Crystal  Method  Remark  Cahill-Pohl minimum thermal conductivity at 300 K [W/(m K)]  Cahill-Pohl minimum thermal conductivity at high temperature [W/(m K)]  Longitudinal speed of sound [km/s]  Transverse speed of sound [km/s]
amorphous Ge48Si16S36  r2SCAN+rVV10  a learned potential made the glass; its conductivities tend to be high  0.57  0.60  4.09  2.36
amorphous In16Ge18Se37S29  r2SCAN+rVV10  a learned potential made the glass; its conductivities tend to be high  0.33  0.33  2.62  1.45
amorphous Hf0.59Al0.41O0.86N0.623  r2SCAN+rVV10  a learned potential made the glass  1.0  1.2  5.46  2.92
amorphous Hf77Al12Ti11 oxide  r2SCAN+rVV10  a learned potential made the glass  0.95  1.1  4.92  2.57
amorphous Si29C71 (at.%, density 2.052 g/cm³)  r2SCAN+rVV10  a learned potential made the glass  1.4  2.0  9.16  5.40
amorphous Si11C89 (at.%, density 3.115 g/cm³)  r2SCAN+rVV10  a learned potential made the glass  1.9  4.6  13.8  8.58
amorphous Si0.51B0.29Ba0.2O1.183N0.315  r2SCAN+rVV10  a learned potential made the glass  0.83  0.90  4.61  2.49
amorphous Ge18Te66Se16  r2SCAN+rVV10  a learned potential made the glass; its conductivities tend to be high  0.22  0.23  2.10  1.12
amorphous 42.4PbO·40ZrO2·17.6Al2O3  r2SCAN+rVV10  a learned potential made the glass  0.72  0.78  4.09  2.19
amorphous Ge31Sb22Se47  r2SCAN+rVV10  a learned potential made the glass; its conductivities tend to be high  0.32  0.33  2.61  1.43
amorphous Si86Ca14 oxynitride with 59% N  r2SCAN+rVV10  a learned potential made the glass  1.4  1.8  8.13  4.62
amorphous In18Te70Se12  r2SCAN+rVV10  a learned potential made the glass; its conductivities tend to be high  0.24  0.24  2.26  1.19
amorphous Ge11Se81S8  r2SCAN+rVV10  a learned potential made the glass; its conductivities tend to be high  0.23  0.23  1.98  1.06
amorphous Si60H40 (at.%, density 2.170 g/cm³)  r2SCAN+rVV10  a learned potential made the glass  1.2  1.5  7.15  3.92
amorphous Ge17Sb35Se48  r2SCAN+rVV10  a learned potential made the glass; its conductivities tend to be high  0.28  0.28  2.37  1.26
amorphous Ge43Si20Se37  r2SCAN+rVV10  a learned potential made the glass; its conductivities tend to be high  0.47  0.49  3.54  2.04